Calculated properties

Within DFT-PBEsol, Be<sub>2</sub>Cd<sub>3</sub>Se<sub>5</sub> (Imm2) is found to have an incompressibility of 61 GPa.
Within SevenNet-0 (machine-learned potential), N<sub>4</sub>Sc<sub>2</sub>Zr<sub>3</sub> (P-3m1) is found to have an incompressibility of 170 GPa.
InPtTi<sub>6</sub> (Pm-3) was studied in MACE-MPA-0 (machine-learned potential), where its incompressibility equals 145 GPa.
MoNbTe<sub>6</sub>W (P3m1) was studied in rVV10, where its incompressibility equals 40 GPa.